Calculated properties

crystal; method; remark; Al-F distance in the transition state (breaking bond) [Å]; magnitude of the transition state's imaginary frequency (rigid slab) [cm-1]; net Bader charge on the adsorbate in the transition state [e]; zero-point correction to the forward barrier [eV]
loss of one F atom from adsorbed AlH(CH3)2F to the Al/Ru-terminated RuAl(110) surface, leaving AlH(CH3)2* and F*; rev-vdW-DF2; the barrier may be too low, as DFT didn't follow the whole path; 3.14; 24; -0.68; 0.00
the reaction Al(CH3)F* → Al(CH3)* + F* on Rh(100); rev-vdW-DF2; -; 2.47; 193; 0.63; 0.03
dissociation step Al(CH3CH(CH2)CH3)F2_ads → Al(CH3CH(CH2)CH3)F_ads + F_ads at the Al-terminated (100) facet of NiAl; rev-vdW-DF2; -; 3.13; 50; -1.57; -0.02